DFT results

Formula; Symmetry; System; Method; Remark; Result
Sc₂Pd₅Ag; Pbam; -; r²SCAN; -; "volumetric mass density 9.50 g/cm^3; energy relative to competing phases -31 meV/atom; E_coh 4.75 eV per atom; electronic density of states at the Fermi level N(E_F) 0.21 per eV per atom"
copper(II) metavanadate (CuV₂O₆); P1̄; (010) surface plane; r²SCAN; perhaps lowered by a distortion; specific surface energy 0.58 J/m²
MoTeSe; P-3m1; -; r2SCAN+rVV10; -; "mean free path above which phonons carry half of the heat at 300 K (Boltzmann transport, r²SCAN) 102.3 nm; directionally averaged lattice thermal conductivity κ_l at 300 K for a monoisotopic composition (Peierls–Boltzmann equation, r2SCAN) 22.71 W/m·K; r2SCAN BTE 4ph share of heat-carrying phonon scattering at T = 300 K 2.9 %"
ZnIn₂SnSb₄; I4̄2m; -; r²SCAN; without scattering by electrons; "κ_lat along the a axis at 300 K from the phonon Boltzmann equation in r2SCAN 11.59 W/m·K; lattice thermal cond. κ_latt ∥ b (T = 300 K, r2SCAN, Boltzmann eq.) 11.59 W/m·K; lattice thermal conductivity κ_L in the c direction at 300 K from the phonon BTE with the r2SCAN functional 11.57 W/m·K; directionally averaged lattice thermal conductivity κ_l at 300 K for a monoisotopic composition (Peierls–Boltzmann equation, r2SCAN) 11.71 W/m·K; lattice thermal conductivity along the most conductive direction at 300 K (BTE, r2SCAN) 11.59 W/m·K"
neodymium dioxymonocarbonate (Nd₂O₂(CO₃)); Cmcm; (110) surface plane; r²SCAN; -; specific surface energy 0.65 J/m²
PtInGe; F4̄3m; -; Meep, on r2SCAN; -; "extinction ratio of the wire-grid polariser at a wavelength of 365 nm 29.2 dB; TM transmittance of the wire-grid polarizer at 365 nm 69 %"
Cu4TiTe4; I-42m; -; Boltzmann equation in r2SCAN+rVV10; -; "wave-like tunneling fraction of the lattice thermal conductivity at 300 K from the Boltzmann transport equation with r2SCAN 1.82 %; ratio of maximum to minimum directional lattice thermal conductivity at 300 K from the Boltzmann transport equation with the r2SCAN functional 1.22; lowest principal lattice thermal conductivity at 300 K from the phonon Boltzmann equation with r2SCAN force constants 4.07 W/m·K; mean relative phonon linewidth at 300 K (dispersion-corrected r2SCAN) 1.8 %; orientation-averaged phonon thermal conductivity at 300 K from r²SCAN Boltzmann transport calculations 4.65 W/m·K"
Hf₆CN₂; P3̄1m; -; r²SCAN; -; B_0 172 GPa
CoAl3O6; R3; -; HSE06; -; largest principal value of the lattice thermal conductivity tensor at 300 K (HSE06, phonon BTE) 38.12 W/m·K
Zr₄Ir₂N; Fd3̄m; -; r2SCAN, harmonic; -; "lowest optical phonon frequency ω_opt(Γ) in r2SCAN (< 0 if imaginary) -52 1/cm; r2SCAN maximum zone-center phonon frequency without the nonanalytic correction 475 1/cm; lowest wavenumber of the cell-doubling phonons calculated with r2SCAN (negative if imaginary) -58 1/cm; r2SCAN imaginary soft-mode frequency (most negative value, 0 if none) -58 1/cm; ω_max (r2SCAN) 477 1/cm"
Y₄P₃Se; I4/mmm; -; r²SCAN; -; "r2SCAN electron-phonon resistivity at 300 K in the lowest-resistivity direction 15.74 micro-ohm cm; ratio of the largest to the smallest principal resistivity calculated with r2SCAN 1.11; Ziman resistivity ρ_e-ph at T = 77 K (r²SCAN) 1.87 micro-ohm cm; temperature coefficient of the phonon-limited resistivity at 300 K in r2SCAN 0.384 % per K; Drude momentum relaxation time at T = 300 K calculated with r²SCAN 19.7 fs; unscreened plasma frequency ω_p from the r²SCAN functional 3.90 eV"
Cu2VO3(AsO4); Cc; temperature: 300; Boltzmann equation in r2SCAN+U; without scattering by spins; "r2SCAN+U BTE lattice thermal conductivity κ_lat at 300 K, averaged over x, y and z 1.14 W/m·K; r2SCAN+U phonon thermal conductivity at 300 K in the direction of poorest heat conduction 0.67 W/m·K; r2SCAN+U anisotropy ratio (max/min) of the lattice thermal conductivity at 300 K 2.15"
ordered Cd₀.₈Zn₀.₂Se; R3m; -; HSE06+D3; -; net magnetization 0.00 μB/atom
CrB-type LaGa; -; -; r²SCAN; -; "volumetric mass density 6.18 g/cm^3; E_coh 4.08 eV per atom; electronic density of states at the Fermi level N(E_F) 0.65 per eV per atom"
yttrium monoaluminate (YAlO₃); Pnma; -; HSE06; -; calculated E_gap 7.37 eV
ZnSb₂F₈; P2₁/c; carriers: electrons; HSE06; -; "smallest principal electron effective mass (HSE06) 0.845 mₑ; largest principal electron effective mass (HSE06) 1.40 mₑ; assured electron DOS mass m_de calculated with the HSE06 hybrid functional 1.59 mₑ; electron complexity factor (HSE06) 1.9; assured electron complexity factor (HSE06) 1.9; minimum same-k energy spacing from the lowest conduction band to the next near the conduction band minimum in HSE06 0.09 eV"
rocksalt cerium monoarsenide; -; -; r²SCAN; -; B_0 61 GPa
perovskite CaCrO₃; -; transition: Néel; HSE06 fit to orders; -; "Néel temperature in the mean-field approximation from a fit to HSE06 energies of magnetic configurations 97 K; θ_CW (HSE06, fit to magnetic configurations) -64 K; spin-wave bandwidth (HSE06, total-energy mapping) 30 meV; magnon velocity from HSE06 energy mapping 11.2 km s⁻¹"
Ba2NH; R-3m; -; r2SCANh; -; "calculated direct gap E_g^dir 2.21 eV; calculated E_g^SOC 1.94 eV; volumetric mass density 5.01 g/cm^3; energy relative to competing phases 10 meV/atom"
SnS₂O₆F₂(100) surface; P2₁/c; -; r2SCAN+rVV10; -; E_vac − E_VBM 7.01 eV
CdInAlS₄; I4̄; -; HSE06; -; calculated direct gap E_g^dir 3.19 eV
Fe8Co2Ga; C2/m; (310) surface; r²SCAN; -; specific surface energy 2.52 J/m²
HfNb₂C₃; I4/mmm; -; r²SCAN; -; volume per atom 11.6 A^3/atom
DyAl3(BO3)4; R32; (10-10) surface; r²SCAN; -; specific surface energy 1.72 J/m²